Simulation summary

When MoRu5 [Cmmm] is calculated with HSE06 hybrid DFT, the E_form is 0.08 eV/atom. When Ba2SnSb2 [No. 71] is calculated with OFR2 (remark: doubtful: it includes the strain energy of another functional's geometry), the E_form is -0.89 eV/atom. When TaIr [No. 62] is calculated with GGA-PBEsol, the E_form is -0.55 eV/atom. We ran MS2 on LaPtGaO6 [No. 149] (remark: doubtful: it includes the strain energy of another functional's geometry) and found that its E_form is -1.72 eV/atom. When Mo3C2 [No. 63] is calculated with r2SCAN meta-GGA, the E_form is -0.07 eV/atom. Experimentally, Mo3C2 (phase not stated) has a formation enthalpy of -64 kJ/mol, or -0.133 eV/atom. When CuCoGe [No. 189] is calculated with DFT-LDA (remark: doubtful: it includes the strain energy of another functional's geometry), the E_form is -0.12 eV/atom. When Mg2La2Sb2C [No. 139] is calculated with r2SCAN-L (remark: doubtful: it includes the strain energy of another functional's geometry), the E_form is -0.81 eV/atom. When Ga2AlP2As [No. 25] is calculated with GGA-PBEsol, the E_form is -0.42 eV/atom.